First-principles data

* rhombohedral LuZn3InO6 (lutetium zinc indium oxide) (R3m): PBEsol elastic tensor component C13 80.75 GPa, elastic tensor component C33 201.3 GPa, elastic tensor component C44 41.49 GPa, Voigt-Reuss-Hill Poisson ratio ν_VRH 0.350, polycrystalline longitudinal sound velocity 5.357 km/s, S-wave velocity of the polycrystalline material 2.572 km/s
* CuZr2Sb3 (P-4m2): PBEsol bulk modulus 103 GPa
* monoclinic Al2Ga2TiO8 (aluminum gallium titanium oxide) (C2/m): PBEsol calculated energy gap 2.63 eV
* tetragonal Lu2PdAg intermetallic (P4/mmm), +1.5% uniaxial strain along [110]: HSE06 calculated energy gap 0.00 eV